Simulation summary

Mg substituting for Al at the Σ3 (111)[1-10] symmetric tilt grain boundary in CsCl-type RuAl, 6.49 solute atoms per nm² / DFT (r2SCAN) / d_min(Mg-Ru) 2.70 Å / d_min(Mg-Al) 3.14 Å / Bader charge of the Mg solute 1.59 e / grain boundary expansion relative to the clean boundary, measured along the boundary normal 0.09 Å